Computed values

formula, symmetry, system, method, remark, work function [eV]
Mg2PdAu8 (110), C2/m, 11.6 Å film, GGA-PBEsol, -, 4.49
AuCu2Zn, -, "slab model of the (110) surface, about 9 Å thick ({101} on the underlying tetragonal axes), with Hg for the outermost Au", r2SCAN meta-GGA, doubtful, 4.66